Crystal	Symmetry	Theory	Calculated band gap E_g [eV]
Fr2TlMo3F12	R-3m	r2SCAN+U	3.51
RbAgCoBr5	C2/c	r2SCAN+U+rVV10	0.18
Ag2 Al1 Mn1 Se4	I-4	HSE06	0.00
C2H14F4N2O2V	P-1	HSE06	4.44
As4 I1 K1 O6	P6/mmm	HSE06	3.63
Br2 H1 Th1	R3m	HSE06	0.00
Cl5 Cs2 O1 Os1	I4mm	HSE06	1.93
C10H10F6N2O4	P21/c	HSE06	5.73
RbTlRuBr6	P312	r2SCAN+rVV10	0.68
C30H28N2O4	P-1	HSE06	3.53
Bi1 Lu1 Se3	R3m	HSE06	1.55
Br3 Mg1 Na1	P-6c2	HSE06	5.43